Computed values

r²SCAN run on monoclinic nickel rhodium silicide Ni₃RhSi₄(011) slab [Pm], treated as non-magnetic finished: surface energy = 1.7 J m-2
an index that was given by hand run on Ag2CdGeTe4 [I-4], gap: HSE06, wavelength: 633, pitch: 285, height: 316 (remark: with an index that was given by hand) finished: efficiency η of a metalens zone (λ = 633 nm) = 83.7 %, film RI at 633 nm = 3.35, k_film(633 nm) = 0.00